Simulation summary

compound  space group  functional  bulk modulus [GPa]
LiSc2In  Cmcm  PBEsol  57
CsCO3  R-3c  PBEsol  13
MgHg4S4Se  R3m  PBEsol  57
VW2C2N  Amm2  PET-OMAD-S (machine-learned potential)  343
Co2SiGe2  P-3m1  HSE06  180
Co2PdPt5  I4/mmm  PET-OMat-S (machine-learned potential)  209
Sr2PdPt  R3m  HSE06  25
Ti5Nb  P6/mmm  HISS  145
BaAg2PtSi  I4mm  PBEsol  82
TiVC  Cm  PBEsol  222
MoNi  P4/mmm  PET-OMat-S (machine-learned potential)  229
Ba2IrAuN  P4/mmm  SevenNet-0 (machine-learned potential)  46
Eu4PtPd  C2/m  PET-OMat-S (machine-learned potential)  18
Sr2Mo4Si3GeC2  I4mm  PBEsol  152
SrGaAlSe4  P4/nbm  HSE06  31
MoWB  Cmcm  PBEsol  324
TaW3Ni2  Fmm2  EAM (force field)  260
Ag2AuCu5  Cmmm  PET-MAD-S 1.6 (machine-learned potential)  123
YHSe2  Pmn21  rVV10  27
In6NP2As3  P3m1  GFN1-xTB (tight binding)  58
CrMoNi10  I4/mmm  PET-OMat-S (machine-learned potential)  204
Mg3Hf2ZrIr3In3  Imm2  MACE-MPA-0+D3(BJ) (machine-learned potential)  163
Y4CNS2  P2/m  PET-OMat-S (machine-learned potential)  108
Ba4AsBrCl4  Cm  PBEsol  24